{"formula": "bilayer of α-In2Se3-type In2Te3 (fourfold side down) in AbBcA AcCbA stacking", "case": "sites lettered from the bottom, anions in capitals", "xc": "LDA", "remark": "not checked against measurements; rough, as the gap is nearly or fully closed; a layer's own planes slip at some shifts, so it may keep its form only by symmetry", "total energy minus that of the AbBcA BaAcB stacking [meV per unit cell]": 121.72, "distance from the top atomic plane of the lower layer to the bottom atomic plane of the upper layer [angstrom]": 4.028, "out-of-plane potential difference (top minus bottom, in vacuum) [mV]": -1474.2}